Simulation summary

We ran r2SCAN meta-GGA on SrY2Te4 (C2/m) and found that its compression modulus is 28 GPa.